Calculated properties

We ran r2SCAN on I1 Mg1 N1 Zn1 (space group Pnma) and found that its shortest Zn–N distance is 1.87 Å, its shortest Mg–N distance is 2.05 Å and its shortest Mg–I distance is 2.95 Å.

We ran r2SCAN+U on Ca3Mn2O8 (space group R-3m) and found that its shortest Mn–O distance is 1.66 Å and its shortest Ca–O distance is 2.23 Å.

We ran r2SCAN+rVV10 on Sr2P7Cl (space group C2/c) and found that its nearest-neighbour P–P distance is 2.14 Å, its shortest Sr–Cl distance is 2.92 Å and its shortest Sr–P distance is 3.07 Å.

We ran r2SCAN+rVV10 on RbTlSnI4 (space group I4mm) and found that its shortest Sn–I distance is 3.01 Å, its shortest Tl–I distance is 3.24 Å and its shortest Rb–I distance is 3.50 Å.

When Mo1 Sn2 Ti3 (space group Cmmm) is calculated with r2SCAN, the shortest Ti–Sn distance is 2.77 Å and the shortest Ti–Mo distance is 2.86 Å.

When Pb1 Ta1 Ti2 (space group P4/mmm) is calculated with r2SCAN, the shortest Ti–Ta distance is 2.83 Å and the shortest Ti–Pb distance is 2.97 Å.

We ran r2SCAN+rVV10 on Bi1 Cl8 Cs1 Zn2 (space group R-3) and found that its shortest Zn–Cl distance is 2.18 Å, its shortest Bi–Cl distance is 2.72 Å and its shortest Cs–Cl distance is 3.68 Å.

When Cr1 Cu1 S2 (space group P3m1) is calculated with r2SCAN, the shortest Cu–S distance is 2.20 Å and the shortest Cr–S distance is 2.39 Å.